DFT results

Calculations on Li12Mo5O17 (space group P-1) with HSE06 yield a calculated min. direct gap of 1.51 eV.